Simulation summary

Si(100)-(2×1), with one H on each dimer atom, reaction SiCl4 → SiCl3* + Cl* (opening one of the surface's Si-Si bonds), 1.18 nm² cell / optB88-vdW//r2SCAN+rVV10 (remark: not checked against measurements; other bonds change too) / energy of the adsorbed products relative to the separated reactants -0.40 eV
surface reaction CCHCHCHCHCC(ads) + O(ads) → CCHCHCCHCC(ads) + OH(ads) on Ru(101̄5) / r2SCAN+rVV10//rev-vdW-DF2 (remark: not checked against measurements) / reaction energy at infinite separation of the adsorbed species -0.05 eV
loss of one O atom from adsorbed MoOI₂ to the Mo(110) surface, leaving MoI₂* and O* / RPBE//rev-vdW-DF2 (remark: this method puts whole depositions too far uphill; a bond is so stretched that an adsorbate may be little more than its pieces) / reaction energy at infinite separation of the adsorbed species -0.61 eV
Si(001) 2×1 surface with the first layer replaced by Ge, without co-adsorbates, reaction SiHCl* → SiCl* + H* (decomposition of an adsorbed fragment; the group's H moves to a surface Ge atom that is bonded to its site) bridging neighbouring atoms of two dimers in one row (Ge and Ge), 2.36 nm² cell / HSE06-D3(BJ)//r2SCAN+rVV10 (remark: not checked against measurements; a state with two lone dangling bonds may have a lower, spin-polarized form; the initial surface has a lower form) / reaction energy (negative = exothermic) 0.07 eV
reaction Rh(EtCp)(chd)* → Rh(EtCp)* + chd* on Rh(111), chd: 1,3-cyclohexadiene / optB88-vdW//rev-vdW-DF2 (remark: this method puts whole depositions too far uphill) / reaction energy at infinite separation of the adsorbed species -2.13 eV
amorphous TiO2 with 4.1 OH per nm², reaction [C4H9O3P]H* + MoCl5 → [C4H9O3P]MoCl4* + HCl at a full inhibitor layer of butylphosphonic acid (bound by BuPO3H2 + OH* → PC4H10O3* + H2O; 3.4 per nm²), less one molecule per cell,, 1.46 nm² cell / r2SCAN+rVV10 (remark: not checked against measurements; one patch of a glass that a learned potential made; the reference layer relaxed to a lower form) / ΔE_r for non-interacting reactants going to non-interacting products -0.27 eV
reaction Ni(iPr-amd)* → Ni* + iPr-amd* on Al/Ni-terminated NiAl(110), iPr-amd: N,N'-diisopropylacetamidinate / rev-vdW-DF2 (remark: this method puts whole depositions too far uphill) / reaction energy at infinite separation of the adsorbed species 0.26 eV
amorphous SiO2 with 4.1 OH per nm², reaction C3H9OSi* + H* → C3H10OSi at a full inhibitor layer of (dimethylamino)trimethylsilane (bound by SiMe3(NMe2) + H* → SiC3H9* + C2H7N; 2.8 per nm²), 1.45 nm² cell / HSE06-D3(BJ)//r2SCAN+rVV10 (remark: r2SCAN+rVV10 missed its lab check on layers' densities and losses; one patch of a glass that a learned potential made; the slab has a lower form) / energy change of reaction, with the products still adsorbed 1.56 eV / ΔE_r (gaseous product desorbed) 2.31 eV / energy of desorption of the volatile product 0.74 eV
dissociation of SiClN(C(CH₃)(NCH₃))(CH₃)* into Me-amd* and SiCl* on Si-terminated CoSi₂(111), Me-amd: N,N'-dimethylacetamidinate / rev-vdW-DF2 (remark: not checked against measurements) / reaction energy at infinite separation of the adsorbed species 0.21 eV
pristine Cu(111), reaction C2F3O2* → CF3* + CO2 at a full inhibitor layer of CF3COOH (bound by CF3COOH → C2O2F3* + ½ H2; 6.1 per nm²), 1.48 nm² cell / rev-vdW-DF2//r2SCAN+rVV10 (remark: r2SCAN+rVV10 missed its lab check on layers' densities and losses; other bonds change too; the gaseous product is hardly bound there) / energy change of reaction, with the products still adsorbed 2.15 eV
reaction NH2* → NH* + H* on Si-terminated ZrSi2(021) (axes c < a < b) / rev-vdW-DF2 (remark: not checked against measurements) / reaction energy at infinite separation of the adsorbed species -0.09 eV
the reaction Al(CH3)3Cl* + WOCl3* → Al(CH3)2Cl* + WO(CH3)Cl3* on W(110) / rev-vdW-DF2 (remark: this method puts whole depositions too far uphill; a bond is so stretched that an adsorbate may be little more than its pieces) / reaction energy at infinite separation of the adsorbed species 0.85 eV